Computed values

We ran r2SCAN+D3(BJ)-ATM on WReS2Te2 in Cm (at 4 GPa) and found that its D(E) averaged from about 0.4 eV below to about 0.4 eV above EF is 0.183 states/eV per atom.

We ran WC on RuMn₂C₆P₆ in P-31m, No. 162 and found that its D(E) averaged from about 0.4 eV below to about 0.4 eV above EF is 0.403 states/eV per atom and its maximum local spin moment is 3.279 Bohr magnetons.

We ran r2SCAN+rVV10 on FeMoSe4Cl in P4/nmm and found that its D(E) averaged from about 0.4 eV below to about 0.4 eV above EF is 0.517 states/eV per atom, its spin polarization near the Fermi level is -9.80 % and its maximum local spin moment is 3.574 Bohr magnetons.

When In₄Au₅AgSb₄ in P-1, No. 2 is calculated with BEEF-vdW, the D(E) averaged from about 0.4 eV below to about 0.4 eV above EF is 0.393 states/eV per atom.

When Bi₆Se₅ in C2/m, No. 12 is calculated with DFT-PBEsol, the D(E) averaged from about 0.4 eV below to about 0.4 eV above EF is 0.440 states/eV per atom, the Hill shear modulus is 17.59 GPa, the Hill-averaged Young's modulus is 46.48 GPa, the Hill-averaged Poisson ratio is 0.321, the polycrystalline P-wave velocity is 2.735 km s⁻¹ and the transverse wave speed cT in a polycrystalline solid is 1.404 km s⁻¹.

We ran DFT-r2SCAN on MoNbSiC₃ in P3m1, No. 156 (P3m1 ordered phase, 14% dissimilar pairs) and found that its D(E) averaged from about 0.4 eV below to about 0.4 eV above EF is 0.340 states/eV per atom.

When Ga₄Co₆MoMn in I4/mmm, No. 139 is calculated with DFT-r2SCAN, the D(E) averaged from about 0.4 eV below to about 0.4 eV above EF is 0.518 states/eV per atom, the spin polarization near the Fermi level is 27.90 % and the maximum local spin moment is 3.377 Bohr magnetons.

When Sn₄Si₇C in Pm, No. 6 is calculated with DFT-r2SCAN, the D(E) averaged from about 0.4 eV below to about 0.4 eV above EF is 0.122 states/eV per atom.

When VWNb₂S₈ in Cmmm, No. 65 is calculated with AM05, the D(E) averaged from about 0.4 eV below to about 0.4 eV above EF is 0.655 states/eV per atom, the spin polarization near the Fermi level is 11.88 % and the maximum local spin moment is 1.168 Bohr magnetons.

We ran PBEsol+SOC on NpSi in P2₁/m, No. 11 ((100)-plane biaxial strain: +1.5%) and found that its D(E) averaged from about 0.4 eV below to about 0.4 eV above EF is 2.143 states/eV per atom, its maximum local spin moment is 2.779 Bohr magnetons and its maximum magnitude of the site-projected orbital moment is 1.761 Bohr magnetons.

We ran DFT-r2SCAN on MoNbSe₄ in P-3m1, No. 164 (uniaxial strain ε = +1.5% along [11-20]) and found that its D(E) averaged from about 0.4 eV below to about 0.4 eV above EF is 0.381 states/eV per atom.

We ran DFT-PBEsol on ordered Hf₀.₁₂₅Ti₀.₈₇₅S in P-6m2, No. 187 (remark: doubtful: the average over energy may be far from the value at the Fermi level itself, and can even change the other way) and found that its D(E) averaged from about 0.4 eV below to about 0.4 eV above EF is 0.296 states/eV per atom.

We ran DFT-PBEsol on Ir₃Cr in Cmcm, No. 63 and found that its D(E) averaged from about 0.4 eV below to about 0.4 eV above EF is 0.855 states/eV per atom.

We ran DFT-PBEsol on Al₈Fe₄Hf in I4/mmm, No. 139 (under 10 GPa pressure) and found that its D(E) averaged from about 0.4 eV below to about 0.4 eV above EF is 0.520 states/eV per atom, its spin polarization near the Fermi level is -9.32 %, its maximum local spin moment is 1.141 Bohr magnetons, its magnetocrystalline anisotropy per atom (positive favours an easy axis over an easy plane) is -0.116 meV per atom, its magnetocrystalline anisotropy energy density (positive for an easy axis) is -1.446 MJ/m³ and its orbital moment of the most magnetic element is 0.024 Bohr magnetons.

When SnCrS₂ in R-3m, No. 166 (parallel spin configuration) is calculated with optPBE-vdW, the D(E) averaged from about 0.4 eV below to about 0.4 eV above EF is 0.512 states/eV per atom, the spin polarization near the Fermi level is 72.28 % and the maximum local spin moment is 2.787 Bohr magnetons.

We ran DFT-r2SCAN on ordered PdSi₁.₅Ge₀.₅ in Pn-3m, No. 224 and found that its D(E) averaged from about 0.4 eV below to about 0.4 eV above EF is 0.283 states/eV per atom.

We ran DFT-PBEsol on Si₅Te₆ in C2/m, No. 12 (constrained to the Si₅Se₆ lattice) and found that its D(E) averaged from about 0.4 eV below to about 0.4 eV above EF is 0.331 states/eV per atom.

When FeBa₂F₆ in I4/mmm, No. 139 (nonmagnetic calculation) is calculated with DFT-PBEsol, the D(E) averaged from about 0.4 eV below to about 0.4 eV above EF is 0.725 states/eV per atom and the E − EFM (reference started ferromagnetic) is 1261 meV per Fe atom.

We ran HISS+SOC on WCuS₄ in P2/c, No. 13 (under 4 GPa pressure) and found that its D(E) averaged from about 0.4 eV below to about 0.4 eV above EF is 0.359 states/eV per atom.

We ran MS-PBEl on WVS₃Se in P3m1, No. 156 (under 8 GPa pressure) and found that its D(E) averaged from about 0.4 eV below to about 0.4 eV above EF is 0.199 states/eV per atom, its spin polarization near the Fermi level is -45.29 % and its maximum local spin moment is 0.877 Bohr magnetons.

When C₆Cl₂Sb₂S₄ in P2₁/c, No. 14 is calculated with r2SCAN+D3(BJ), the D(E) averaged from about 0.4 eV below to about 0.4 eV above EF is 0.069 states/eV per atom.

When CoNb in Pnma, No. 62 is calculated with vdW-DF-cx, the D(E) averaged from about 0.4 eV below to about 0.4 eV above EF is 1.058 states/eV per atom.

We ran r2SCAN+rVV10 on VRhPtPd in P4mm and found that its D(E) averaged from about 0.4 eV below to about 0.4 eV above EF is 0.909 states/eV per atom.

When CuPt₆Sb in I4/mmm, No. 139 is calculated with HSEsol, the D(E) averaged from about 0.4 eV below to about 0.4 eV above EF is 0.510 states/eV per atom.

When Al₆MoNb in Cmmm, No. 65 is calculated with DFT-PBEsol, the D(E) averaged from about 0.4 eV below to about 0.4 eV above EF is 0.359 states/eV per atom.

When Al₆Ga₂Fe in P-62m, No. 189 (parallel spin configuration) is calculated with DFT-r2SCAN, the D(E) averaged from about 0.4 eV below to about 0.4 eV above EF is 0.290 states/eV per atom, the spin polarization near the Fermi level is 3.58 % and the maximum local spin moment is 0.880 Bohr magnetons.

When Sn₂ScBa₃O₉ in P-3m1, No. 164 is calculated with TM, the D(E) averaged from about 0.4 eV below to about 0.4 eV above EF is 0.618 states/eV per atom.

When Ca2Nb2SnGe in Cmcm (+0.5% uniaxial strain along [010]) is calculated with r2SCAN+SOC, the D(E) averaged from about 0.4 eV below to about 0.4 eV above EF is 0.608 states/eV per atom.

We ran DFT-r2SCAN on Bi₅Sn₂Ba₄ in P2/m, No. 10 and found that its D(E) averaged from about 0.4 eV below to about 0.4 eV above EF is 0.450 states/eV per atom.

We ran HSE12s+SOC on Cu₂La₂O₅ in Pbam, No. 55 ((001) plane strained biaxially by +2.4%, remaining dimensions unchanged) and found that its D(E) averaged from about 0.4 eV below to about 0.4 eV above EF is 0.189 states/eV per atom.

When WO₂ in Pbca, No. 61 is calculated with DFT-PBEsol, the D(E) averaged from about 0.4 eV below to about 0.4 eV above EF is 0.360 states/eV per atom.

When VO in R-3m, No. 166 (starting from the R-3m structure) is calculated with DFT-PBEsol, the D(E) averaged from about 0.4 eV below to about 0.4 eV above EF is 0.669 states/eV per atom.